We ran rMS-RPBEl on BaMgTe2 (R-3m) and found that its hole mass (harmonic mean over directions) is 0.342 m_e.